Crystal	Symmetry	Case	Method	Remark	Result
AlN	-	palladium interstitial (Pd$_\text{i}$)	HSE	a lower state may be missing; a charge may not be stable; this method missed its lab check	maximum stable charge state, q$_{max}$ 3 e; lowest stable net charge -2 e
surface reaction SiClOC(CH$_3$)(CHC(CH$_3$)(O))(ads) → acac(ads) + SiCl(ads) on NiSi$_2$(111) with Si termination	-	acac: acetylacetonate	harmonic transition-state theory on optB88-vdW//rev-vdW-DF2	the same calculation in rev-vdW-DF2 missed its lab check on barriers	lg(k$_{fwd}$/s⁻¹) at 200 °C 1.5; lg(k$_{fwd}$/s⁻¹) at 300 °C 3.7; lg(k$_{fwd}$/s⁻¹) at 400 °C 5.3; lg(k$_{rev}$/s⁻¹) at 300 °C, site-normalised, unit coverages 7.9
bare anatase-phase TiO$_2$ (101) substrate	-	F atom (bonded to Ti of the surface) of reacted F2 (split into 2 × F (on Ti)), coverage 0.86 × 10¹⁴ cm⁻²	HSE06 ΔSCF on r2SCAN+rVV10 geometries	its lab check passed, but had no case like this; other products may be lower	F 1s BE (vs. E$_{vac}$ of the adsorbate-free surface, one-point calibration to experiment) 689.44 eV
the aqueous cleavage of the Si-O bond of Si(OH)3-OZr(OH)3 (a cluster model of a silicate of Zr) by F⁻	-	3 further explicit waters, etchant at 1 mol/L, associative path	ωB97M-V/C-PCM//B3LYP-D4	this method missed its lab check; the metal has fewer neighbors than in many solids, so may react far more easily than its film; the metal may hold too few waters; forms with a further bridge, which can be much lower, were left out	Gibbs energy of activation at 25 °C taken as the largest increase from the reactants or any preceding minimum 73.6 kJ mol⁻¹; common logarithm of the transition-state theory (TST) rate per bond per second in 1 molar etchant at 25 °C -0.1
otherwise H-covered Si(110)	-	reaction H2Se(g) → SeH* + H* (dissociative adsorption) at two bonded surface atoms (bare Si and bare Si), 1.25 nm² cell	r2SCAN+rVV10	this method missed its lab check on barriers	E$_a$ from the adsorbed state 0.05 eV; transition-state energy relative to the separated reactants -0.80 eV; activation energy for the back reaction 2.09 eV
polar orthorhombic (Pca21) HfO2 with Cd on 9.38% of the cation sites and compensating vacancies on 4.69% of the O sites	-	stress-free, one quasi-random Hf29Cd3O61 cell, single domain, axis 1 the long one and 3 along the polarization as counted from fluorite	r2SCAN+rVV10	-	clamped-ion e33 0.51 C/m²; e33 − e33^(0), with e33^(0) the clamped-ion term -1.65 C/m²; clamped-ion elastic constant C33 432 GPa
wurtzite-structure Al$_{0.75}$Sc$_{0.25}$N with 8.33% of its cation sites occupied by Ga	-	(0001) film, -2% biaxial strain, one Al$_{32}$Sc$_{12}$Ga$_4$N$_{48}$ SQS, lowest-barrier unconstrained switching path found, 48 f.u.	HSE06 on r2SCAN+rVV10 geometries	not checked against measurements	energy barrier to polarisation reversal, ΔE$_b$ 79.8 meV per formula unit
a-InGaZnO$_4$ (low density, 5.53 g/cc)	-	O atom (neighbours Zn at 1.91 Å (which has 4 O), Zn at 2.04 Å (5 O), Zn at 2.06 Å (4 O), In at 2.14 Å (6 O)), quenched structure 1, no defects, broadening of 1 eV, energy axis shifted so the ZnO peak matches experiment	r2SCAN with a full core hole	not checked against measurements; a learned potential made the glass	peak absorption cross section at the oxygen K edge (1st peak out of 4) 1.27 Mb; oxygen K-edge photoabsorption cross section at peak 2 of 4 0.65 Mb; σ$_{peak}$ (O K-edge XAS, peak 3 of 4) 0.49 Mb; absolute height of the 4th of 4 oxygen K-edge XAS peaks 0.39 Mb
gaseous GaH2	-	name: gallium dihydride	ωB97X-D3(BJ)	-	distance from the gallium centre to a ligand hydrogen atom 1.589 Å; angle between two Ga–H bonds 120 degrees
the gas-phase reaction Ir(dmamp)3 → Ir(dmamp)2 + dmamp	-	dmamp: 1-dimethylamino-2-methyl-2-propoxo	a collision-limit estimate on r2SCAN-D4//PBE0-D3(BJ)	not checked against measurements; the functionals disagree widely	log10 of an upper bound on the high-pressure rate constant in s⁻¹ at 200 °C 4.8; log10 of an upper bound on the high-pressure rate constant in s⁻¹ at 300 °C 7.9; log10 of an upper bound on the high-pressure rate constant in s⁻¹ at 400 °C 10.1
indium cluster containing 4 atoms on alpha-cristobalite SiO$_2$(101), single silanol density 4.9 per nm²	-	putative global minimum, unreacted with the surface	rev-vdW-DF2	the same calculation in r2SCAN+rVV10 missed its lab check; may include a change of the surface itself; a larger cell may hold a lower, longer shape; the flat form isn't level	energy to remove one atom from the cluster as an isolated adatom 1.52 eV
the transition state in the aqueous oxidation of the Ge-H bond of GeH(GeH3)(OH)-H (a cluster model of germanium) by peracetic acid	-	3 further explicit waters, etchant at 1 mol/L, one-step oxidation; at this point: Ge-O forms, H-O forms, Ge-H breaks, O-O breaks and 2 H transfers	ωB97M-V/SMD//B3LYP-D4	probably too high, as this functional overestimates saddles with a long O-O bond	bond order (Wiberg) of the Ge–H linkage to the departing fragment 0.66; q$_{IAO}$(central Ge) 0.74 e; IAO atomic charge on the departing H atom -0.02 e; Wiberg bond index (WBI) for the incipient Ge–O bond 0.10
NiCl$_2$ (10-14) surface	-	reaction Ni(CO)2* + 2 Cl* → Ni vacancy + NiCl2(CO)2(g) at a top Ni atom (originally bonded to 5 Cl), A = 1.44 nm² per surface cell	RPBE//r2SCAN+rVV10	not checked against measurements	desorption energy of the volatile etch product -0.40 eV
CdF$_2$ (111) surface	-	reaction CdCl* + F* → Cd vacancy + CdFCl(g) at a top Cd atom (originally bonded to 7 F), A = 1.50 nm² per surface cell	rev-vdW-DF2//r2SCAN+rVV10	not checked against measurements	desorption energy of the volatile etch product 3.72 eV
SrTiO$_3$ perovskite	-	(111) film clamped to the lattice of SrMoO3, space group Cc, pseudocubic axes a ≤ b ≤ c	GGA-PBEsol	the same calculation in PBEsol on the r2SCAN+rVV10 structure missed its lab check; functionals give different space groups	optical dielectric constant along the a axis 5.91; relative permittivity at optical frequencies for E ∥ b 6.00; high-frequency dielectric constant along c 6.04
gas-phase dissociative electron attachment e⁻ + ZrCl4(NHMe2) → ZrCl3(NHMe2) + Cl⁻	-	-	PBE0-D3(BJ)//ωB97X-D3(BJ)	not checked against measurements	0 K thermochemical limit for the reaction 1.14 eV
W	Im-3m	boron interstitial (B$_\text{i}$), most favorable position, B 6-fold coordinated by W	r²SCAN	rough, from a coarse k-mesh	relaxation volume 9.5 Å^3
BH$_2$OC(CF$_3$)(CHC(CF$_3$)(O)) surface species on Ir(211)	-	-	rev-vdW-DF2	a bond is so stretched that an adsorbate may be little more than its pieces; some starts fell apart, so it may be short-lived	maximum O-C bond length within the adsorbate 1.40 Å; max. C-C bond length (adsorbate) 1.54 Å; maximum C-F bond length within the adsorbate 1.36 Å
reaction Rh(acac)(cod)* → Rh(acac)* + cod* on Rh(111) precovered with 10.2 Si per nm²	-	1.57 nm² cell, acac: acetylacetonate, cod: 1,5-cyclooctadiene	r2SCAN+rVV10//rev-vdW-DF2	the same calculation in rev-vdW-DF2 missed its lab check on clean surfaces' barriers; the barrier may be far too high, as the path may not begin at the reactant's lowest pose; the surface itself rearranges; only an estimate, as no saddle converged; the slab's lower magnetic state isn't used	apparent activation energy relative to the gas-phase reactant -2.47 eV
amorphous In-Ga oxide (In:Ga = 1:5)	-	O atom (bonded to 1 In and 2 Ga; 3.47 Å from the defect) at interstitial H (charge -1; as a hydroxyl; nearest metals Ga at 2.4 Å, Ga at 2.4 Å, In at 2.5 Å, In at 2.6 Å and Ga at 3.0 Å)	HSE06 on r2SCAN geometries	such values missed their lab check; a learned potential made the glass; metals trap two of the electrons, and in HSE06 such forms are almost never as stable as charge +1	¹⁷O quadrupolar coupling constant C_Q 6.05 MHz
amorphous In-Ga-Zn oxide (In:Ga:Zn = 3:1:2)	-	O atom (bonded to 3 In and 1 Zn; 3.34 Å from the defect) at an O vacancy holding one H (charge +1; as H on metal; the missing O was bonded to 4 In; nearest metals In at 2.1 Å, In at 2.3 Å, In at 2.3 Å, In at 2.5 Å and Ga at 3.5 Å)	HSE06 on r2SCAN geometries	such values missed their lab check; a learned potential made the glass	¹⁷O quadrupolar coupling constant C_Q -1.93 MHz
gas-phase dissociative ionization e⁻ + RhCp(CO)2 → Rh(CO)2⁺ + Cp + 2 e⁻	-	-	PBE0-D3(BJ)//ωB97X-D3(BJ)	not checked against measurements; a ground state's spin is unsure	0 K thermochemical limit for the reaction 11.55 eV
the reaction Al(Me-amd)I2* → AlI2* + Me-amd* on Al/Rh-terminated RhAl(110)	-	Me-amd: N,N'-dimethylacetamidinate	rev-vdW-DF2	this method puts whole depositions too far uphill; a bond is so stretched that an adsorbate may be little more than its pieces; a pose with a barely broken bond is lower	reaction energy relative to isolated adsorbed species, without coadsorbate interactions 1.16 eV
TiN(111) capped with a complete NH layer in place of the next N layer	-	H2 adsorbed, slab cell with a surface area of 0.93 nm²	transition-state theory on rev-vdW-DF2//r2SCAN+rVV10	not checked against measurements	common logarithm of k$_{des}$ in s⁻¹ for the molecularly adsorbed species leaving intact at 250 °C 13.0; common logarithm of k$_{des}$ in s⁻¹ for the molecularly adsorbed species leaving intact at 350 °C 13.0; common logarithm of k$_{des}$ in s⁻¹ for the molecularly adsorbed species leaving intact at 450 °C 12.9